SiMe3Cl adsorbed on amorphous SiO2 with 2.1 OSiMe3 and 2.1 OH per nm², coverage 0.69 per nm², intact
functional: rev-vdW-DF2//r2SCAN+rVV10
remark: not checked against measurements; one small patch, and a learned potential made the glass
adsorption energy, defined as E(adsorbate/surface) − E(surface) − E(free adsorbate): -0.46 eV

amorphous InGaZnO4 of low density (5.53 g/cm³), In atom (bonded to 5 O; 3.61 Å from the defect) at an O vacancy (charge +2; the missing O was bonded to 1 In and 2 Ga; nearest metals In at 2.1 Å, Ga at 2.6 Å, Ga at 2.6 Å, In at 3.3 Å and Zn at 3.4 Å)
functional: r2SCAN
remark: not checked against measurements; a learned potential made the glass; without the cell's charged background, about 0.2 eV higher per unit of positive charge; with the core hole its sign may differ
In 1s BE shift (initial state only) vs. mean In BE of the defect-free film: -0.33 eV
initial-state indium 1s core-electron binding energy minus that of the same atom without the defect: -0.04 eV

bare Ru(0001), surface Ru atom (bonded to H and 9 Ru; level with the adsorbate-free surface's top heavy atom; one of 2 alike) beside the adsorbed product of the step NMe2* → MeN=CH2* + H* (earlier: NMe2 is adsorbed alone), coverage 0.99 per nm²
functional: PBEsol ΔSCF on r2SCAN+rVV10 geometries
remark: its lab check passed, but had no case like this; the product may have lower forms
EB(Ru 3d5/2) (EF = 0, calibrated to one experimental line): 279.70 eV
Ru 3d5/2 chemical shift referenced to the substrate's own Ru 3d5/2 line: -0.30 eV

unsupported (211) nanosheet comprising 5 cationic layers of antipolar Pbca-HfO₂, indexing cell: 10.0 × 5.2 × 5.0 Å, in-plane lattice: relaxed, reference area: as cut, surfaces: bare
functional: one-shot HSE06 on r2SCAN+rVV10 orbitals and geometries
remark: not checked against measurements; the k-mesh can miss a band edge
electron affinity E_vac − EC (bulk EC, avg. of both faces): 2.26 eV